With DD-RSH-CAM, we obtain for silicon substituting for gallium in alpha-Ga2O3 (remark: this method missed its lab check) a highest stable charge of 1 e and a lowest stable charge of 0.00 e.